Compound; Space group; Method; Result
HgZn3S4; No. 31; r2SCAN; "single-axis rms displacement u_rms (Hg, 298 K) 0.136 Å; single-axis rms displacement u_rms (Zn, 298 K) 0.109 Å; single-axis rms displacement u_rms (S, 298 K) 0.098 Å"
SrCu2O4; No. 88; r2SCAN; "single-axis rms displacement u_rms (Sr, 298 K) 0.079 Å; single-axis rms displacement u_rms (Cu, 298 K) 0.068 Å; single-axis rms displacement u_rms (O, 298 K) 0.084 Å"
CuCrS2; No. 160; r2SCAN; "single-axis rms displacement u_rms (Cu, 298 K) 0.129 Å; single-axis rms displacement u_rms (Cr, 298 K) 0.074 Å; single-axis rms displacement u_rms (S, 298 K) 0.078 Å"
CaB2S4; No. 60; r2SCAN; "single-axis rms displacement u_rms (Ca, 298 K) 0.149 Å; single-axis rms displacement u_rms (B, 298 K) 0.120 Å; single-axis rms displacement u_rms (S, 298 K) 0.136 Å"
BaCa2V2O8; No. 148; r2SCAN; "single-axis rms displacement u_rms (Ba, 298 K) 0.098 Å; single-axis rms displacement u_rms (Ca, 298 K) 0.095 Å; single-axis rms displacement u_rms (V, 298 K) 0.075 Å; single-axis rms displacement u_rms (O, 298 K) 0.101 Å"
CdI2-type CoI2; -; r2SCAN+U+rVV10; "single-axis rms displacement u_rms (Co, 298 K) 0.142 Å; single-axis rms displacement u_rms (I, 298 K) 0.134 Å"
Ta5S8; P63/mmc; r2SCAN; "single-axis rms displacement u_rms (Ta, 298 K) 0.059 Å; single-axis rms displacement u_rms (S, 298 K) 0.068 Å"
Na4IrO4; No. 87; r2SCAN; "single-axis rms displacement u_rms (Na, 298 K) 0.110 Å; single-axis rms displacement u_rms (Ir, 298 K) 0.080 Å; single-axis rms displacement u_rms (O, 298 K) 0.099 Å"
MgZnSe2; No. 8; r2SCAN+rVV10; "single-axis rms displacement u_rms (Mg, 298 K) 0.121 Å; single-axis rms displacement u_rms (Zn, 298 K) 0.120 Å; single-axis rms displacement u_rms (Se, 298 K) 0.108 Å"
alpha-LaS2; -; r2SCAN; "single-axis rms displacement u_rms (La, 298 K) 0.083 Å; single-axis rms displacement u_rms (S, 298 K) 0.092 Å"
Ti3InN; No. 221; r2SCAN; "single-axis rms displacement u_rms (Ti, 298 K) 0.079 Å; single-axis rms displacement u_rms (In, 298 K) 0.072 Å; single-axis rms displacement u_rms (N, 298 K) 0.078 Å"
Ca3(BO3)As; No. 194; r2SCAN; "single-axis rms displacement u_rms (Ca, 298 K) 0.089 Å; single-axis rms displacement u_rms (B, 298 K) 0.075 Å; single-axis rms displacement u_rms (As, 298 K) 0.091 Å; single-axis rms displacement u_rms (O, 298 K) 0.093 Å"
CuSc5Se8; No. 216; r2SCAN; "single-axis rms displacement u_rms (Cu, 298 K) 0.124 Å; single-axis rms displacement u_rms (Sc, 298 K) 0.102 Å; single-axis rms displacement u_rms (Se, 298 K) 0.100 Å"
Ba2P2TeO9; P-1; r2SCAN; "single-axis rms displacement u_rms (Ba, 298 K) 0.099 Å; single-axis rms displacement u_rms (P, 298 K) 0.085 Å; single-axis rms displacement u_rms (Te, 298 K) 0.083 Å; single-axis rms displacement u_rms (O, 298 K) 0.113 Å"
Nb4SiTe4; No. 55; r2SCAN+rVV10; "single-axis rms displacement u_rms (Nb, 298 K) 0.078 Å; single-axis rms displacement u_rms (Si, 298 K) 0.075 Å; single-axis rms displacement u_rms (Te, 298 K) 0.099 Å"
Zr9Ni2P4; P4/mbm; r2SCAN; "single-axis rms displacement u_rms (Zr, 298 K) 0.067 Å; single-axis rms displacement u_rms (Ni, 298 K) 0.078 Å; single-axis rms displacement u_rms (P, 298 K) 0.067 Å"